Crystal; Space group; Theory; Mean Fermi velocity [10⁵ m/s]; Shear modulus (Hill average) [GPa]; Young's modulus (Hill average) [GPa]; Elastic constant C11 [GPa]; Elastic constant C12 [GPa]; Elastic constant C44 [GPa]
γ-vanadium dihydride; Fm-3m, cubic; DFT (PBEsol); 3.555; 97.95; 250.9; 312.1; 130.0; 102.9